First-principles data

## c-silicon, Ir substitutional
DD-RSH-CAM results
remark: unreliable, as a larger cell changes the relaxation energy greatly
⟨ħω⟩ (h⁺ capture, initial q = 0): 36 meV

## zinc-blende Ge0.5Si0.5 (space group F-43m, #216), Pt dopant on a Si site
r2SCAN with HSE06 band edges results
remark: unreliable, as a larger cell changes the relaxation energy greatly
average vibrational quantum for electron capture by a centre of charge +1: 25 meV